crystal, space group, system, theory, computed energy band gap [eV]
O7Ti2V2, Fd-3m, lattice parameters set to Al2Ti2O7 values, BLYP, 0.00